We ran revPBE+D3(BJ) on AuAg9In2 [P4/mmm] and found that its DOS near E$_{F}$ (about ±0.4 eV) is 0.278 states/eV per atom.
When V$_\text{Se}$[0] (site 2 of 4) in Ga$_{4}$FeAgSe$_{8}$ [No. 5] (supercell of 28 atoms) is calculated with r2SCAN, the DOS near E$_{F}$ (about ±0.4 eV) is 0.040 states/eV per atom, the spin polarization near the Fermi level is -71.64 %, the total spin magnetic moment of the cell is 8 Bohr magnetons and the highest spin moment of any atom is 3.292 Bohr magnetons.